Formula & Symmetry & System & Theory & Lowest zone-center optical phonon frequency (negative if imaginary) [cm⁻¹] \\
\hline
Zr₂CN & P4/mmm, tetragonal & +1.5% biaxial strain in the (100) plane & PET-MAD-S 1.6 (machine-learned potential) & 183.3 \\
SnSi2C3 & P3m1 & -2% biaxial strain in the (0001) plane & PBE & 119.6 \\
β-gallium selenide & - & - & PBE+D3(BJ) & 20.75 \\
MnAgSrAs₂ & I4̄m2, tetragonal & - & SevenNet-0 (machine-learned potential) & 48.63 \\
Ni₂PtGeSi₂ & Pmm2, orthorhombic & - & PET-OMat-S (machine-learned potential) & 49.63 \\
ZnCdTe₂ & P4̄m2, tetragonal & - & PBEsol & 44.64 \\
KCuNbN2 & P-4m2 & - & PET-OMat-S (machine-learned potential) & 64.94 \\
Si₂GeSn & R3m, rhombohedral & - & PET-OMat-S (machine-learned potential) & 66.58 \\
HfSiC2 & R3m & - & PBE & 134.3 \\
rutile tin dioxide & P4₂/mnm, tetragonal & - & PBE & 109.9 \\
AlIn₅P₆ & Pm, monoclinic & - & PET-MAD-S 1.6+D3(BJ) (machine-learned potential) & 50.01 \\
EuSnO2Cl2 & P4mm & - & MACE-MPA-0 (machine-learned potential) & 72.72 \\